Computed values

formula; system; theory; remark; result
m-HfO₂; aluminum atom occupying a hafnium lattice site neighboring a missing oxygen atom, on O bonded to 3 Hf at 2.08 Å on average, magnetization 1 μB per cell at charge +2 and 0 μB per cell at charge +1, not the lowest-energy form at charge +1; DD-r2SCAN; -; "transition level above valence band (+2/+1) 1.09 eV; transition level below conduction band (+2/+1) 5.49 eV"
sapphire (Al₂O₃); germanium atom occupying an aluminum lattice site neighboring a germanium atom occupying an aluminum lattice site, charge +1, spin 1/2, about C3 symmetry, nucleus: Al with 6 O at 1.83 to 2.00 Å, 3.4 Å from the atom with the most spin, mean of 3 alike; DD-PBE0 on HSE06 geometries; "this charge is never the stable one; the isotropic part lacks core polarization"; "isotropic ²⁷Al hyperfine coupling a 4.09 MHz; axial ²⁷Al hyperfine coupling b (A∥ = a + 2b) 0.79 MHz"
H₂O₂ on Rh(111) with 1.9 preadsorbed MeCp ligands per nm²; surface cell area 1.57 nm²; rev-vdW-DF2; -; "shortest bond from adsorbate O to surface Rh 2.31 Å; longest O-H bond length within the adsorbate 1.01 Å; O-O bond length within the adsorbate 1.50 Å"
elementary step cyclo[C(CH₃)(SiH₂)CHCHCHCH]* → cyclo[C(CH₃)(SiH)CHCHCHCH]* + H* on ZrSi₂(021) with Si termination (lattice setting c < a < b); -; RPBE//rev-vdW-DF2; not checked against measurements; reaction energy (each species adsorbed separately) -0.32 eV